{"formula": "SiO2 on Si0.5Ge0.5(001) with the in-plane lattice parameter of the Si0.5Ge0.5 fixed to that of Si", "case": "Si dangling bond (backed by two Si and one Ge, a centre of the Pb family) near the interface, 0.9 Å into the Si0.5Ge0.5 from interface 1, total charge 0, reaction: Si• + NH3 → Si-NH2 + H", "xc": "RPBE", "remark": "one path at one site in one model; the bonds that change differ from those named; the released atom ends up bonded, not free; may include a change elsewhere in the stack; the products have a lower arrangement; not checked against measurements", "E_FS − E(DB⁰) − E(NH3, gas) [eV]": 0.74}
{"formula": "threefold-coordinated Si atom bonded to two Si and one O, close to the HfO2/Si(001) interface", "case": "0.4 Å into the Si from interface 1, the upper (001) face of Si against HfO2, total charge 0, reaction: Si• + NH3 → Si-NH2 + H", "xc": "HSE06 hybrid DFT", "remark": "one path at one site in one model; the bonds that change differ from those named; the released atom ends up bonded, not free; the products have a lower arrangement; not checked against measurements", "E_FS − E(DB⁰) − E(NH3, gas) [eV]": 0.44}